Calculated properties

[HSE] monoclinic Fe4Pt2Pd2Ni(100) surface in #12, 5.4 Å thick film: work function = 4.3 eV